First-principles data

Task: estimate the ωB97X-D3(BJ) result for gas-phase [Cu(iPr-amd)] + O ⟶ [Cu(CH3CH(CH2)NC(CH3)NCH(CH3)CH3)] + OH (iPr-amd: N,N'-diisopropylacetamidinate).
Answer: bond length r(C–H) (reactant 1, reacting bond) 1.10 Å, first-reactant Mayer bond order for the C–H bond that undergoes reaction 0.97, Hirshfeld atomic charge on copper in reactant 1 0.36 e and q(C) at the reaction center of reactant 1 (Hirshfeld) -0.13 e

Q: What does PBEsol on HSE06 geometries give for a H interstitial complexed with a vacant In site in cubic InP [F-43m, cubic] (charge -1, spin 1/2, about Cs symmetry, nucleus: P with 4 In at 2.56 to 2.57 Å, 4.05 Å from the atom with the most spin) (remark: the isotropic part lacks core polarization; in a test radical the isotropic part was over 25% off the all-electron value)?
A: The A_iso(³¹P) is 26.1 MHz and the axial hyperfine parameter b of phosphorus-31 (with A∥ = a + 2b) is 16.6 MHz.

Q: What does RPBE//rev-vdW-DF2 give for Al(CH3)2Cl adsorbed on Al/Sc-terminated Al3Sc(111) precovered with 4.3 N(CH3)2 per nm² (1.16 nm² cell) (remark: the same calculation in rev-vdW-DF2 missed its lab check on clean surfaces; the surface itself rearranges; the layer rearranges into a higher form than its reference, and a lower one may exist; an adsorbed state may be short-lived)?
A: The binding energy to the surface (negative if bound) is 0.28 eV and the shift in adsorption energy vs. the clean surface (positive if weaker) is 0.87 eV.

Q: What does r2SCAN ΔSCF on r2SCAN+rVV10 geometries give for an Al atom (bonded to 2 C and Cl, and to O of the surface) of intact adsorbed AlMe2Cl on β-Si3N4 (0001) facet functionalized with OH at 6.0/nm² and NH at 6.0/nm² (surface coverage 0.67 nm⁻²) (remark: its lab check passed, but had no case like this; the surface is metastable, as it has a lower form; its calibration, in a metal, may not carry over; a bond of the surface opens)?
A: The Al 2p3/2 core-level binding energy (CLBE, from the surface's pre-adsorption vacuum level, aligned to one measured peak) is 78.04 eV.

Task: estimate the PBEsol on HSE06 geometries result for a Zr dopant on a Hf site complexed with a Ti dopant on a Hf site in baddeleyite-type HfO2 (charge -1, spin 1/2, about C1 symmetry, nucleus: Ti with 7 O at 2.03 to 2.32 Å, part of the defect and with the most spin) (remark: not checked against measurements).
Answer: CQ(⁴⁷Ti) 56.0 MHz

Q: What does r2SCAN give for CoAl [Pm-3m, cubic] (uniaxial tension along [111] superimposed on a constant hydrostatic pressure of 8 GPa, other stress components relaxed, stress and strain relative to the hydrostatic state) (remark: run without spin, though a magnetic state lies lower at the highest stress)?
A: The true stress at 30% elongation is 38.7 GPa and the true stress at 32.5% elongation is 38.0 GPa.

Q: What does HSE06 give for a H interstitial complexed with a Te dopant on a P site in cubic GaP (charge +1, spin 1/2, about Cs symmetry, nucleus: Te with 4 Ga at 2.62 to 2.66 Å and 1 H at 2.64 Å, part of the defect, 5.98 Å from the atom with the most spin) (remark: this charge is never the stable one; the isotropic part lacks core polarization; in a test radical the isotropic part was over 25% off the all-electron value)?
A: The ¹²⁵Te principal hyperfine coupling of smallest magnitude is -1.79 MHz, the ¹²⁵Te hyperfine tensor eigenvalue middle in magnitude is 12.2 MHz and the ¹²⁵Te Azz (principal hyperfine value of largest magnitude) is 20.2 MHz.

Task: estimate the r2SCAN on HSE06 geometries result for a Ga dopant on a Zr site complexed with a C dopant on an O site in baddeleyite (ZrO2) (charge 0, spin 1/2, on the O site with 3 Zr at a mean 2.09 Å, about C1 symmetry, nucleus: O with 1 C at 1.43 Å and 3 Zr at 2.17 to 2.30 Å, 1.43 Å from the atom with the most spin) (remark: this charge is never the stable one; in a test radical the isotropic part was over 25% off the all-electron value).
Answer: a_iso(¹⁷O) -20.9 MHz and electron–nuclear dipolar coupling constant T for ¹⁷O (A∥ = A_iso + 2T) -13.9 MHz

Task: estimate the PBEsol on r2SCAN geometries result for one impact of a neutral 50 eV Ar atom on rearranged amorphous SiO2 with F (incident at 30° from the normal, on a line that passes 1.22 Å from F at the top and 0.88 Å from O 3.1 Å below the top, slab at 0 K, at the moment of the greatest force on the projectile) (remark: not checked against measurements; one trajectory, not a mean; a learned potential made the glass).
Answer: potential energy U, with U = 0 for the slab at rest and the projectile infinitely far away 20.54 eV

Task: estimate the harmonic transition-state theory on optB88-vdW//rev-vdW-DF2 result for MoO2Cl2* → MoOCl2* + O* on Mo3Si(110), Si-terminated, 3.7 N(CH3)2 nm⁻² precoverage (simulation cell of 1.35 nm² in the surface plane) (remark: the same calculation in rev-vdW-DF2 missed its lab check on clean surfaces' barriers; the layer rearranges into a higher form than its reference, and a lower one may exist; the search may have missed a lower arrangement of the layer; may be too fast, as any rise to the separated fragments isn't counted).
Answer: log10(kf/s⁻¹) at 200 °C 7.3, log10(kf/s⁻¹) at 300 °C 8.3, log10(kf/s⁻¹) at 400 °C 9.0 and log10 of the reactive sticking coefficient at 300 °C, neglecting site blocking by the layer 0.0

Q: What does DD-PBE0 on HSE06 geometries give for an Ir dopant on an In site in cubic In2O3 (+3 charge state, spin-3/2, at the In site with 6 O neighbors at an average distance of 2.18 Å, near-S6 symmetry)?
A: The summed spin population Σρ(In) is 0.04 electrons, the summed spin population Σρ(Ir) is 1.63 electrons and the summed spin population Σρ(O) is 1.33 electrons.

Q: What does r2SCAN with half a core hole give for an O atom (neighbours Ga at 1.86 Å (which has 4 O), In at 2.11 Å (5 O), In at 2.29 Å (6 O), In at 2.39 Å (7 O)) in amorphous In-Ga oxide (In:Ga = 2:1) (defect-free, quenched sample 8, 1 eV broadening, energy scale calibrated to ZnO's measured peak) (remark: not checked against measurements; a learned potential made the glass)?
A: The oxygen K-edge photoabsorption cross section at peak 1 of 3 is 1.04 Mb, the maximum cross-section σ_max of O K-edge absorption peak 2 of 3 is 0.92 Mb and the peak absorption cross section σ_peak at the oxygen K edge (3rd peak out of 3) is 0.56 Mb.